PBEsol ΔSCF on r²SCAN+rVV10 geometries predicts that a surface In atom (bonded to 4 O, and to 2 F of the adsorbate; 1.3 Å below the adsorbate-free surface's top heavy atom) beside intact adsorbed MoF6 on non-crystalline InGaZnO4 carrying 6.9 OH per nm² of surface (adsorption density 0.86 nm⁻²) (remark: its lab check passed, but had no case like this; one small patch, and a learned potential made the glass; the surface is metastable, as it has a lower form; at best metastable, as a reacted form is lower; a bond of the surface opens) has an In 3d5/2 binding energy shift relative to the substrate peak of 0.70 eV.